| Formula | Space group | Functional | E_f [eV/atom] |
|---|---|---|---|
| IrMo3Te5 | P1 | r²SCAN+rVV10 | -0.22 |